VO2, 2D sheet / PBE+U / electron work function 8.2 eV
Hf2Sn2TeS3Se4, 2D sheet, -2% in-plane biaxial strain / GGA-PBE / electron work function 5.7 eV